First-principles data

When Hf2Ir2Co2ZnIn (P-4m2) is calculated with TASK, the near-Fermi-level density of states (DOS, window half-width ≈ 0.4 eV) is 0.382 states/eV per atom, the spin polarization around the Fermi energy is 9.38 % and the highest spin magnetic moment among all atomic sites is 1.235 Bohr magnetons. When Hf2ZrSSe3Te2 (Cm) is calculated with optB88-vdW, the near-Fermi-level density of states (DOS, window half-width ≈ 0.4 eV) is 0.155 states/eV per atom. We ran r2SCAN on a neutral Cr vacancy in HgCr2Se4 (Fd-3m) (28-atom cell) and found that its average displacement of first-nearest-neighbor atoms away from the defect site is 0.034 angstrom and its max. displacement of host atoms is 0.099 angstrom. When Cu_Mg in MgSr2SO6 (#225) (1 in every 4 substituted) is calculated with r2SCAN (remark: doubtful), the total magnetization of the cell is 0.981 Bohr magnetons. We ran MACE-MPA-0 (machine-learned potential) on v_Mg^{0} (12-fold site) in Au4Mg6Sr (#187) (vs. pure elements, 33 atoms/cell) and found that its formation enthalpy is 1.17 eV. When Pt8Te (#139) is calculated with PBEsol (remark: without LO-TO splitting), the ω_max(Γ) is 160 cm⁻¹. When the (110) surface of Ti3In (Fm-3m) (9.3 Å film) is calculated with PBEsol+SOC (remark: doubtful: the cells may differ in a second way, such as a distortion that only some of them made, so their differences needn't come from the stated change), the workfunction is 3.87 eV. When a (101)-oriented surface of Pt5V4Nb (#123) (t_film = 10.7 Å) is calculated with HISS, the calculated band gap is 0.00 eV. We ran PBEsol+D3 on ordered Cd0.5Hg0.5As2 (#22) (remark: doubtful: it includes the strain energy of another functional's geometry) and found that its excess enthalpy over a mechanical mixture of I4122 CdAs2 and I4122 HgAs2 is 4.764 meV per atom. We ran HSE06 on Al2GaAs3 (#36) and found that its formation energy per atom is -0.56 eV atom⁻¹. When Ru_Fe in Al2Pt2FeMnTi2 (#115) (1 in every 4 substituted) is calculated with PET-OMat-S (machine-learned potential), the energy of substitution is -0.65 eV. When v_Sr^{0} in NiPtSr2O6 (#148) (vs. pure elements, 40 atoms/cell) is calculated with LDA (remark: doubtful: it includes the strain energy of another functional's geometry), the formation enthalpy is 8.62 eV. When Zn2CdSTe2 (#119) is calculated with r2SCAN, the m_e* is 0.12 m₀. We ran AM05+U on N_O (site 3 of 4) in CuRb4Si2O7 (#2) (1 in every 14 substituted) and found that its total magnetization of the cell is 3 Bohr magnetons and its highest spin magnetic moment among all atomic sites is 0.574 Bohr magnetons. When a neutral Sr-on-Ca antisite (next to 4 Ba, 6 Ca and 2 Sr) in Ba3Sr3Ca8 (P-1) (28-atom cell, from the pure elements) is calculated with r2SCAN+SOC (remark: doubtful: it includes the strain energy of another functional's geometry), the formation enthalpy is 0.01 eV. We ran vdW-DF-cx on the (110) surface of Sc4ZrRh (C2/m) (9.4 Å film) (remark: doubtful: it includes the strain energy of another functional's geometry) and found that its surface formation energy is 1.84 J/m^2. When C_N in Co2BaN2 (#140) (1 in every 12 substituted) is calculated with r2SCAN, the cell parameter a is 6.032 angstrom, the c-axis length is 9.042 angstrom, the ⟨d_NN⟩ (dopant site, 3-fold coordination) is 1.800 angstrom and the volumetric strain based on volume per atom is 0.507 %. When S_P^{0} in a sheet of AlPSiS (supercell size: 48 atoms) is calculated with WC (remark: doubtful: the cell's symmetry or starting geometry may have kept it from a lower structure), the calculated largest eigenvalue gap in the neighborhood of the Fermi level is 1.511 eV and the calculated energy of the lowest unoccupied state relative to the highest occupied state is 0.000 eV. When a (101)-oriented surface of Cu4Pd5 (#139) (t_film = 10.1 Å) is calculated with HSE03, the workfunction is 4.82 eV. When a (001)-oriented surface of ullmannite (nickel antimonide sulfide) (t_film = 8.8 Å) is calculated with LDA, the workfunction is 4.76 eV. We ran HSE06 on a (11-20)-oriented surface of trigonal barium silicide (t_film = 10.1 Å) and found that its calculated band gap is 0.00 eV. In experiments on bulk BaSi2 (orthorhombic, BaSi2 type, Pnma), the band gap is 1.3 eV (300 K, indirect; one of two listed values). When Mg_Al in B20 AlPd (1 in every 16 substituted) is calculated with r2SCAN, the near-Fermi-level density of states (DOS, window half-width ≈ 0.4 eV) is 0.289 states/eV per atom. When a (110)-oriented surface of MnCrV4 (#123) (t_film = 8.1 Å) is calculated with HSE06 (remark: doubtful: it includes the strain energy of another functional's geometry), the surface formation energy is 3.24 J/m^2. We ran r2SCAN on a (010) surface slab of InTl4I5 (~10 Å thick, outermost In replaced by Au) and found that its E_vac − E_VBM is 5.22 eV. When Ni_Cu (site 2 of 2) in BiCuO2 (#2) (1 in every 6 substituted) is calculated with PBEsol (remark: doubtful: it relaxed to a cell whose proportions differ from the given one's by over 8%), the total magnetization of the cell is 1 Bohr magnetons and the highest spin magnetic moment among all atomic sites is 0.802 Bohr magnetons. When Co3Fe5B8 (#25) is calculated with HISS, the near-Fermi-level density of states (DOS, window half-width ≈ 0.4 eV) is 0.181 states/eV per atom, the spin polarization around the Fermi energy is 0.81 % and the highest spin magnetic moment among all atomic sites is 2.853 Bohr magnetons. When La3Al4Si6 (P-3m1) is calculated with PBEsol, the near-Fermi-level density of states (DOS, window half-width ≈ 0.4 eV) is 0.360 states/eV per atom. We ran r2SCAN on Ti_Mn in L12 Ni3Mn (#221) (1 in every 8 substituted) and found that its near-Fermi-level density of states (DOS, window half-width ≈ 0.4 eV) is 0.607 states/eV per atom, its spin polarization around the Fermi energy is -26.40 %, its total magnetization of the cell is 38.91 Bohr magnetons and its highest spin magnetic moment among all atomic sites is 3.658 Bohr magnetons. When ordered Cd0.25Hg0.25Zn0.5Se (#6) is calculated with WC (remark: doubtful: it includes the strain energy of another functional's geometry), the excess enthalpy over a mechanical mixture of Pmn21 HgZnSe2 and Pmn21 CdZnSe2 is 0.683 meV per atom. We ran WC on Ni5V3 (#55) and found that its near-Fermi-level density of states (DOS, window half-width ≈ 0.4 eV) is 1.050 states/eV per atom. When Mg_Zr in Th3P4-type trizirconium tetranitride (1 in every 12 substituted) is calculated with LDA (remark: doubtful: it includes the strain energy of another functional's geometry), the energy of substitution is 4.38 eV. When La_Mo (site 1 of 2) in molybdenum mononitride (#194) (1 in every 16 substituted) is calculated with LDA (remark: doubtful: it includes the strain energy of another functional's geometry), the energy of substitution is 1.42 eV.